Simulation summary

RPBE//rev-vdW-DF2 run on MoCl5 (molybdenum(V) chloride) (P-1, #2) (remark: not checked against measurements; has imaginary modes; open d shells are described poorly without a U) finished: harmonic-phonon reaction enthalpy for formation from solid Mo and Cl2 gas (298 K, 1 bar) = -0.721 eV per atom
r²SCAN run on TiSi2 (titanium disilicide) (Fddd, #70), cleavage fracture on (110) planes, C54 crystal, b axis shortest and c longest, split between planes spaced 0.72 Å to give two silicon-terminated surfaces finished: bonds cut per unit area of the cleavage plane = 54.3 per nm², constrained (uniaxial-strain) modulus M normal to the plane = 311 GPa
harmonic transition-state theory on r²SCAN+rVV10//rev-vdW-DF2 run on reaction CO2* → CO* + O* on Ru/Si-terminated CsCl-type RuSi(110) (remark: the same calculation in rev-vdW-DF2 missed its lab check on barriers) finished: log10 of the rate constant of the forward reaction in s⁻¹ at 200 °C = 8.3, log10 of the rate constant of the forward reaction in s⁻¹ at 300 °C = 8.7, log10 of the rate constant of the forward reaction in s⁻¹ at 400 °C = 8.9, log10 of the reverse rate constant in s⁻¹ at 300 °C, per site at unit coverages = -0.2, log10 of the probability of reaction per surface impingement from the gas at 300 °C = -3.3
HSE06 on r²SCAN geometries run on amorphous mixed oxide of indium, gallium and zinc in the atomic proportions 3:1:2, O atom (neighbours Ga at 1.87 Å (which has 5 O), Zn at 1.97 Å (4 O), In at 2.07 Å (6 O), Zn at 2.32 Å (4 O); 3.83 Å from the defect) at interstitial H (charge -1; as H on metal; nearest metals Zn at 1.7 Å, Zn at 1.7 Å, In at 3.0 Å, In at 3.2 Å and Ga at 3.3 Å) (remark: such values missed their lab check; a learned potential made the glass; the structure isn't a minimum in HSE06; usually not the lowest form at this charge; includes a lasting rearrangement of the glass) finished: ¹⁷O quadrupolar coupling constant C_Q = -3.09 MHz, η_Q = 0.55
r²SCAN+rVV10 on rescaled rev-vdW-DF2 geometries run on N in place of one Si atom 4.5 Å below the Si-terminated hexagonal MoSi2(10-11) surface, N shifts off the site during geometry optimization (remark: the same calculation in rev-vdW-DF2 missed its lab check on pure metals) finished: energy change on replacing one silicon atom with nitrogen drawn from gaseous NH3 less 3/2 H2, the removed atom going to solid silicon = 3.94 eV
B3LYP-D4/C-PCM run on second transition state in the aqueous cleavage of the P-O bond of PO(OH)2-OSi(OH)3 (a cluster model of phosphosilicate glass) by water, 3 further explicit waters, in pure water, associative path; at this point: H transfer finished: phosphorus–oxygen separation along the bond to the leaving group = 1.771 angstrom, imaginary frequency magnitude = 597 1/cm
transition-state theory on r²SCAN+rVV10 run on a-SiBCN containing 8 at.% H (Si28B24N54C8H10 cell), reaction B-C + NH3 → B-NH2 + H-C of one molecule with one B-C bond, attack on B (linked to 2 N, 1 C) with C leaving (linked to 2 B, 2 Si, at 108°/113°/114° to the breaking bond), for one representative linkage of 1.57 Å (remark: not checked against measurements; the glass is a bond-switching model; this glass's gap and easiest reactions may be those of defects; may be several orders of magnitude too high; no tunnelling or back reaction) finished: log10 of the reaction rate constant k in s⁻¹ at 25 °C, starting from the molecular precursor state beside the bond = -20.6, log10 of the rate in s⁻¹, normalized per bond, at the equilibrium gas loading for 1 bar and 25 °C = -25.8
rev-vdW-DF2 run on SiH4 adsorbed on Ru(0001) already carrying 11.8 O adatoms per square nanometre, slab area 1.02 × 10⁻¹⁴ cm² per cell (remark: it may split as it lands) finished: q_ads (Bader) = 0.02 e, adsorption-induced work function change = -0.10 eV, upper end of the adsorbate's harmonic vibrational spectrum = 2183 1/cm
B3LYP-D4/C-PCM with no outer waters run on [CeF3(H2O)3]⁰(aq), distorted octahedron, spin multiplicity 2 finished: cerium–fluorine bond length = 2.229 angstrom, r_min(Ce–O_water) = 2.654 angstrom, d_max(Ce–OH2) = 2.666 angstrom
r²SCAN run on monoclinic (P21/c) ZrO2 with Y on 6.25% of the cation sites, Ga on 6.25% of the cation sites and compensating vacancies on 3.12% of the O sites, stress-free, one quasi-random Zr28Y2Ga2O62 cell (remark: not checked against measurements) finished: shortest pseudocubic lattice parameter = 5.183 angstrom, intermediate pseudocubic lattice parameter = 5.215 angstrom, largest of the three pseudocubic cell lengths = 5.321 angstrom
HSE run on ZnO (zinc(II) oxide), (Na_Zn + V_O) complex, ground-state configuration in each charge state (remark: not checked against measurements) finished: lowest principal value of the elastic dipole tensor for q = +1, E_F = E_VBM (positive = expansive) = 10.6 eV, P_2 (principal elastic dipole components ordered P_1 ≤ P_2 ≤ P_3, positive = expansive), q = +1, E_F = E_VBM = 13.2 eV, largest elastic dipole eigenvalue at charge +1, Fermi energy at the valence-band maximum (positive if the lattice expands) = 13.9 eV
r²SCAN run on RuTi (Pm-3m, #221), Mo diffusing by the vacancy mechanism, substituting for Ru, as a complex with a vacant Ru site finished: Bader charge of Mo in the lowest-energy configuration = -0.84 e, magnetic moment of Mo in the lowest-energy state = 0.0 μB, ground-state relaxation volume = -1.5 Å3, shortest Mo–Ti interatomic distance in the most stable configuration = 2.64 angstrom, shortest Mo–Ru interatomic distance in the most stable configuration = 3.09 angstrom
TASK run on oxygen vacancy after N addition in the near-interface region of Al2O3 (amorphous) on In2O3(001) (bixbyite), 7.3 Å past interface 1 into the bixbyite In2O3 (remark: one site in one model; shallow levels aren't counted; includes a wider rearrangement of the stack) finished: stable charge state with the Fermi level at the valence band maximum of bixbyite In2O3 = 3 e, equilibrium charge state (E_F at the CBM of bixbyite-type In2O3) = -1 e
ωB97M-V//ωB97X-D3(BJ) run on dissociation of rearranged LuH3⁺ into LuH2 and H⁺ in the gas phase (remark: not checked against measurements) finished: 0 K dissociation energy = 8.85 eV
RPBE-D3//r²SCAN+rVV10 run on InCl3 adsorbed on β-Si3N4(0001) with 6.0 NH2 and 6.0 NH per nm², coverage 0.67 per nm², intact (remark: not checked against measurements; counts from the monomer, though the vapour can be largely dimers) finished: adsorption energy E_ads (negative = exothermic) = -1.83 eV
B2GP-PLYP-D3(BJ)//ωB97X-D3(BJ) run on gas-phase dissociative ionization e⁻ + Ga(OEt) → Ga + OEt⁺ (rearranged) + 2 e⁻ (remark: not checked against measurements) finished: thermochemical threshold E_th(0 K) = 10.43 eV